{"formula": "monoclinic Cs3Rh2Se4", "sg": "C2/c, #15", "xc": "r2SCAN", "largest atomic moment [μB]": 0.25, "magnetisation [T]": 0.00, "lead of parallel spins over the best other order [meV per magnetic atom]": -5}